Compound & Space group & System & Functional & Result \\
\hline
Y-Pd-In compound Y$_2$Pd$_2$In & P4/mbm, tetragonal & Li atom occupying a Pd lattice site, 1 out of 12 & r2SCAN+rVV10 & density of electronic states g(E) within roughly 0.4 eV on either side of the Fermi level 0.555 states/eV per atom \\
NiAuSn4 & P4/mmm & neutral C interstitial, 24-atom cell & vdW-DF-C09 & density of electronic states g(E) within roughly 0.4 eV on either side of the Fermi level 0.450 states/eV per atom \\
Zr2Pd2Cu2GaAl & P-4m2 & In substituting for Pd, 25% In & HSE06 & density of electronic states g(E) within roughly 0.4 eV on either side of the Fermi level 0.259 states/eV per atom \\
La9InAl2 & P4/mmm & - & vdW-DF-cx & density of electronic states g(E) within roughly 0.4 eV on either side of the Fermi level 1.260 states/eV per atom \\
NaCl-type GaTe & - & B atom occupying a Te lattice site, 6.25% B doping & LDA & density of electronic states g(E) within roughly 0.4 eV on either side of the Fermi level 0.354 states/eV per atom \\
Mg-Ti-Ga compound MgTiGa$_2$ & P4/mmm, tetragonal & - & PBEsol & density of electronic states g(E) within roughly 0.4 eV on either side of the Fermi level 0.426 states/eV per atom \\
Sc2RuNi & P4/mmm & Au substituting for Ni, 1 in 8 & HSE06 & density of electronic states g(E) within roughly 0.4 eV on either side of the Fermi level 0.309 states/eV per atom \\
LaGa4Al & Cmcm & - & SG4 & density of electronic states g(E) within roughly 0.4 eV on either side of the Fermi level 0.449 states/eV per atom \\
Ta4Al3 & P6/mmm & neutral Ta-on-Al antisite, 28-atom cell & r2SCAN+SOC & density of electronic states g(E) within roughly 0.4 eV on either side of the Fermi level 0.635 states/eV per atom \\
Ti$_4$AuC$_2$As & P$\bar{6}$m2, hexagonal & - & rMS-RPBEl & density of electronic states g(E) within roughly 0.4 eV on either side of the Fermi level 0.617 states/eV per atom \\
Ta-Nb-Mo compound TaNb$_2$Mo$_5$ & I4/mmm, tetragonal & neutral Mo vacancy (next to 2 Mo, 4 Nb and 2 Ta), simulation box of 32 atoms & PBEsol & density of electronic states g(E) within roughly 0.4 eV on either side of the Fermi level 0.685 states/eV per atom \\
hafnium gallium nitride Hf$_3$GaN$_2$ & P6$_3$/mmc, hexagonal & - & r2SCAN+SOC & density of electronic states g(E) within roughly 0.4 eV on either side of the Fermi level 0.341 states/eV per atom \\
Ni-Li compound Ni$_7$Li$_5$ & Pmm2, orthorhombic & - & HSE06 & density of electronic states g(E) within roughly 0.4 eV on either side of the Fermi level 0.269 states/eV per atom; spin polarisation in the vicinity of the Fermi level -14.63 %; maximum spin magnetic moment on a single atom 0.803 Bohr magnetons \\
strontium lanthanum aluminum oxide SrLa$_2$AlO & P2/m, monoclinic & N atom occupying an O lattice site, 1 out of 6 & optB88-vdW & density of electronic states g(E) within roughly 0.4 eV on either side of the Fermi level 0.561 states/eV per atom \\
SnSTe & Pmc2$_1$, orthorhombic & - & rev-vdW-DF2 & density of electronic states g(E) within roughly 0.4 eV on either side of the Fermi level 0.292 states/eV per atom \\
A15 Ta$_3$Au & - & vanadium atom occupying an Au lattice site, 1 out of 8 & rMS-RPBEl & density of electronic states g(E) within roughly 0.4 eV on either side of the Fermi level 1.002 states/eV per atom \\
tantalum niobium tungsten carbide Ta$_2$NbW$_3$C$_6$ & Cm, monoclinic & Hf atom occupying a W lattice site (site 2 of 3), 1 out of 6 & r²SCAN & density of electronic states g(E) within roughly 0.4 eV on either side of the Fermi level 0.513 states/eV per atom \\
tantalum molybdenum nitride TaMoN$_2$ & P2, monoclinic & - & OFR2 & density of electronic states g(E) within roughly 0.4 eV on either side of the Fermi level 0.393 states/eV per atom \\
Sc$_4$GeCBi & P2$_1$/m, monoclinic & Sb atom occupying a Bi lattice site, 1 out of 4 & r2SCAN+SOC & density of electronic states g(E) within roughly 0.4 eV on either side of the Fermi level 0.593 states/eV per atom \\
La-Au-Ag compound LaAu$_4$Ag$_2$ & I4/mmm, tetragonal & - & PBEsol & density of electronic states g(E) within roughly 0.4 eV on either side of the Fermi level 0.485 states/eV per atom; arithmetic mean of the Voigt and Reuss shear moduli 28.35 GPa; Young's modulus E in the Hill approximation 78.79 GPa; elastic stiffness constant C$_{11}$ 153.1 GPa; elastic stiffness constant C$_{12}$ 110.1 GPa; elastic stiffness constant C$_{13}$ 87.33 GPa \\
tungsten molybdenum vanadium telluride W$_2$MoVTe$_8$ & Imm2, orthorhombic & neutral W vacancy, simulation box of 24 atoms & rVV10 & density of electronic states g(E) within roughly 0.4 eV on either side of the Fermi level 0.640 states/eV per atom; spin polarisation in the vicinity of the Fermi level -7.42 %; M$_{tot}$ per cell 1.461 Bohr magnetons; maximum spin magnetic moment on a single atom 0.732 Bohr magnetons \\
Mo-Co-Ni compound Mo$_2$CoNi & P4/mmm, tetragonal & neutral Co on the Mo site, simulation box of 32 atoms & r2SCAN+rVV10 & density of electronic states g(E) within roughly 0.4 eV on either side of the Fermi level 0.752 states/eV per atom; spin polarisation in the vicinity of the Fermi level 13.64 %; M$_{tot}$ per cell 9.103 Bohr magnetons; maximum spin magnetic moment on a single atom 1.738 Bohr magnetons \\
FeCo2NiB4 & Pm & C substituting for B (site 3 of 4), 1 in 16 & r2SCAN+rVV10 & density of electronic states g(E) within roughly 0.4 eV on either side of the Fermi level 0.351 states/eV per atom \\
Mg-Y-Bi compound Mg$_5$Y$_6$Bi & Immm, orthorhombic & neutral Mg vacancy (site 2 of 3), simulation box of 24 atoms & r²SCAN & density of electronic states g(E) within roughly 0.4 eV on either side of the Fermi level 0.890 states/eV per atom \\